- a-In–Ga–Zn–O with cation ratio In:Ga:Zn = 2:3:1, H atom (neighbours Ga at 1.67 Å (which has 3 O), Zn at 1.69 Å (3 O); nearest O at 2.55 and 2.55 Å) at interstitial H (charge -1; as H on metal; nearest metals Ga at 1.7 Å, Zn at 1.7 Å, Ga at 2.5 Å, In at 3.5 Å and In at 3.6 Å): r2SCAN meta-GGA (remark: such values missed their lab check, which had only other elements; a learned potential made the glass; usually not the lowest form at this charge; includes a lasting rearrangement of the glass) nuclear quadrupole coupling constant C_Q of ²H 0.080 MHz, asymmetry parameter η of the electric field gradient tensor 0.27
- alpha-Al2O3 (space group R-3c), interstitial Ta, net spin 2 μB at charge +1 and 1 μB at charge 0: HISS (remark: such barriers missed their lab check, and real ones can be far lower) Marcus activation energy for electron capture by the defect in charge state +1 0.00 eV
- reaction Ru(chd)(CO)3* → Ru(cyclo[CH2CHCHCHCHCH])(CO)3* + H* on Al-terminated RuAl(100) precovered with 22.3 Ru per nm², 1.61 nm² cell, chd: 1,3-cyclohexadiene: r2SCAN+rVV10//rev-vdW-DF2 (remark: the same calculation in rev-vdW-DF2 missed its lab check on clean surfaces' barriers; may include the slab's own magnetism; the program warned about an electronic state; the layer rearranges into a higher form than its reference, and a lower one may exist; the search may have missed a lower arrangement of the layer; it binds differently on the clean surface; further bonds break past the saddle) ΔΔE_TS (covered − clean, each vs. gas phase) -4.69 eV
- adsorbate-free Pt(111) surface, ordered monolayer of the alcohol C10H5F17O (R-OH → RO* + ½ H2, R = 1H,1H,2H,2H-perfluorodecyl), molecules packed at 3 per nm², 1 to a cell: rev-vdW-DF2 (remark: this kind of calculation missed its lab check; such tilts were far too large) cant angle of the chains from the surface normal 46 deg
- monoclinic ZrO2 (space group P21/c), As on O's site, on the O site with 3 Zr neighbours at a mean 2.09 Å, net spin 0 μB at charge +1 and 1 μB at charge 0, in a metastable form at charge +1: HSE06 hybrid DFT (remark: it has rearranged away from the named sites; one charge is never the lowest (negative U); the host also self-traps holes; such energies were too low in their lab check) vertical emission energy for radiative capture of a hole by the defect in charge state 0 2.00 eV, vertical absorption energy for exciting a valence band electron to the defect at charge +1 5.19 eV
- Mg in place of one Ni atom 0.1 Å below the Ni/Si-terminated NiSi(010) surface, axes b < a < c: rev-vdW-DF2 (remark: metastable, as a structure with a displaced host atom lies lower) vertical position of Mg above the clean surface's outermost atoms 0.65 Å, shift of Mg from its lattice site 0.76 Å, r(Mg–nearest Ni) 2.60 Å, r(Mg–nearest Si) 2.66 Å, Bader charge on Mg 1.39 e, maximum relaxation distance of any host atom 0.64 Å
- alpha-quartz SiO2 (space group P3221), Zr on Si's site next to interstitial O, net spin 2 μB at charge +2 and 1 μB at charge +1: HSE06 hybrid DFT (remark: it has rearranged away from the named sites; from an extrapolated curve; such values missed their lab check) relaxation energy in charge state +2, from the equilibrium geometry of charge state +1 2.32 eV
- tetragonal (P42/nmc) Hf$_{0.25}$Zr$_{0.75}$O$_2$:Sr with Sr at a cation-site fraction of 6.25% and compensating V_O at an O-site fraction of 3.12%, σ = 0, single SQS configuration, Zr$_{23}$Hf$_7$Sr$_2$O$_{62}$: DFT (PBEsol) (remark: the same calculation in r2SCAN+rVV10 missed its lab check; the tetragonal cell is distorted, and is tetragonal only on average; nearer to cubic than to tetragonal) average low-frequency dielectric constant at constant strain 34.2, smallest principal component of the clamped static dielectric tensor 28.6, intermediate principal value of the clamped static dielectric tensor 31.5, maximum principal value of the clamped static dielectric tensor (constant strain) 42.6